First-principles data

crystal  space group  system  functional  remark  result
Mo2C  P-31m  dilute Bi solute  r²SCAN  it replaces Mo; with a chemical potential of -0.02 eV for the replaced atom  heat of solution from its element 4.98 eV
AlNTi₂  P6₃/mmc  dilute solid solution of zinc  r²SCAN  it replaces Al; with a chemical potential of -0.78 eV for the replaced atom  heat of solution from its element -0.20 eV
B₂V₃  P4/mbm  dilute solid solution of copper  r²SCAN  it replaces V; with a chemical potential of -0.31 eV for the replaced atom  heat of solution from its element 1.20 eV
OSn₂Ti₆  P3̄m1  dilute solid solution of silver  r²SCAN  it replaces Sn; with a chemical potential of -1.06 eV for the replaced atom  heat of solution from its element 0.44 eV
ζ-Fe2N-type tungsten semicarbide  -  dilute solid solution of tellurium  r²SCAN  it replaces W; with a chemical potential of 0.0 eV for the replaced atom  heat of solution from its element 5.59 eV
AuNSr₂  Cmcm  dilute solid solution of hafnium  r²SCAN  it replaces Sr; with a chemical potential of -0.72 eV for the replaced atom  heat of solution from its element -4.90 eV
CaLa₂Mg₃  P4/mmm  dilute solid solution of niobium  r²SCAN  it replaces Mg; with a chemical potential of -0.23 eV for the replaced atom  heat of solution from its element 1.18 eV
BaNb₇O₉  P4/mmm  dilute solid solution of copper  r²SCAN  it replaces Nb; with a chemical potential of -0.13 eV for the replaced atom  heat of solution from its element 2.21 eV
V3GeN  Cmcm  dilute Se solute  r²SCAN  it replaces Ge; with a chemical potential of -0.23 eV for the replaced atom  heat of solution from its element 0.01 eV
CaAu3Ga  Pa-3  dilute Mn solute  r²SCAN  it replaces Ca; with a chemical potential of -2.49 eV for the replaced atom  heat of solution from its element -0.34 eV
Ta2Ni21B6  Fm-3m  dilute As solute  r²SCAN  it replaces Ta; with a chemical potential of -1.81 eV for the replaced atom  heat of solution from its element -0.81 eV
B₃V₂  Cmcm  dilute solid solution of aluminum  r²SCAN  it replaces V; with a chemical potential of -1.53 eV for the replaced atom  heat of solution from its element 0.52 eV
alpha-SnO  P4/nmm  dilute Mg solute on Sn's site  r2SCAN+rVV10  with a chemical potential of 0.0 eV for the replaced atom  heat of solution from its element -2.13 eV
C49-titanium disilicide  -  dilute solid solution of iron  r²SCAN  it replaces Si; with a chemical potential of -0.05 eV for the replaced atom  heat of solution from its element 0.44 eV
rock-salt TaC  Fm-3m  dilute Pd solute  r²SCAN  it replaces Ta; with a chemical potential of -1.38 eV for the replaced atom  heat of solution from its element 3.43 eV
Ag₈Ca₃  Im3̄m  dilute solid solution of aluminum  r²SCAN  it replaces Ag; with a chemical potential of -0.1 eV for the replaced atom  heat of solution from its element -0.37 eV
L12 Pt3Ag  Pm-3m  dilute Si solute  r²SCAN  it replaces Ag; with a chemical potential of -0.16 eV for the replaced atom  heat of solution from its element -1.25 eV
N₈Ti₇V  Fm3̄m  dilute solid solution of tellurium  r²SCAN  it replaces Ti; with a chemical potential of -2.86 eV for the replaced atom  heat of solution from its element 7.12 eV
platinum  -  dilute solid solution of manganese  r²SCAN  it replaces Pt  heat of solution from its element -2.09 eV; heat of solution at saturation 0.08 eV; change of volume -1.0 Å³ per solute atom; solute moment 4.1 μB
CPV₃  Cmcm  dilute solid solution of copper  r²SCAN  it replaces P; with a chemical potential of -1.99 eV for the replaced atom  heat of solution from its element 0.04 eV
N₅Nb₄  I4/m  dilute Ta replacing Nb (TaNb)  r²SCAN  with a chemical potential of -2.73 eV for the replaced atom  heat of solution from its element -2.90 eV
purple plague (AuAl₂)  Fm3̄m  dilute solid solution of manganese  r²SCAN  it replaces Al; with a chemical potential of -0.63 eV for the replaced atom  heat of solution from its element -0.02 eV
Heusler Co₂MnSi  Fm3̄m  dilute solid solution of tin  r²SCAN  it replaces Si; with a chemical potential of -1.51 eV for the replaced atom  heat of solution from its element 0.50 eV
YNi2Al3  P6/mmm  dilute Sr solute  r²SCAN  it replaces Y; with a chemical potential of -0.92 eV for the replaced atom  heat of solution from its element 0.54 eV
D024 ZrPd3  P63/mmc  dilute Al solute  r²SCAN  it replaces Zr; with a chemical potential of -2.91 eV for the replaced atom  heat of solution from its element -2.39 eV
D019 GaMn₃  -  dilute solid solution of silicon  r²SCAN  it replaces Ga; with a chemical potential of -0.61 eV for the replaced atom  heat of solution from its element -0.58 eV
Sb₄Te₃  R3̄m  dilute solid solution of aluminum  r2SCAN+rVV10  it replaces Sb; with a chemical potential of 0.0 eV for the replaced atom  heat of solution from its element -0.62 eV
DyNi2Ga3  P6/mmm  dilute Cu solute  r²SCAN  it replaces Ga; with a chemical potential of -0.51 eV for the replaced atom  heat of solution from its element -0.18 eV
dicobalt boride  I4/mcm  dilute solid solution of zinc  r²SCAN  it replaces Co; with a chemical potential of 0.0 eV for the replaced atom  heat of solution from its element 0.71 eV
AlC₂Ta₃  P6₃/mmc  dilute O replacing C (OC)  r²SCAN  with a chemical potential of -0.95 eV for the replaced atom  heat of solution from its element -2.09 eV
hexagonal MnPtGa  P63/mmc  dilute Al solute  r²SCAN  it replaces Ga; with a chemical potential of -0.45 eV for the replaced atom  heat of solution from its element -0.98 eV
AsCuSiZr  P4/nmm  dilute solid solution of indium  r²SCAN  it replaces Si; with a chemical potential of 0.0 eV for the replaced atom  heat of solution from its element 1.05 eV